1. mercurous chloride in I4/mmm, no. 139, (100) plane strained biaxially by -2%: DFT-LDA (remark: doubtful) hole mass (harmonic mean over directions) 0.878 m_e
2. aluminum oxychloride, ultrathin sheet: DFT (PBEsol) mean distance to the nearest neighbour 2.012 Å, height between the outermost atoms 5.000 Å, lattice constant a 3.139 Å, lattice constant b 3.638 Å, mean distance from the Al site to its 2 nearest neighbours 1.870 Å
3. Fe4 Pd1 Ru1 in Cmme, no. 67: MACE-MPA-0 (machine-learned potential) formation energy 0.12 eV per atom
4. Bi5 S9 Sb1, ultrathin sheet, biaxial strain ε$_{∥}$ = +2%: HSE03 ionization potential 6.57 eV
5. CuAu-ordered Ga$_{0.5}$Al$_{0.5}$N: PET-MAD-S 1.6 (machine-learned potential) bulk modulus 198 GPa
6. Ge5 Si1 in P3m1, no. 156: HSE06 hybrid DFT calculated band gap 0.91 eV
7. AlBN2 in P3m1, -3% biaxial strain in the (0001) plane: DFT (PBEsol) static dielectric constant 9.5
8. Cu2GaAlO4 in P-3m1, +0.5% uniaxial strain along [11-20]: DFT (PBEsol) (remark: without LO-TO splitting) highest zone-center phonon frequency 774 cm⁻¹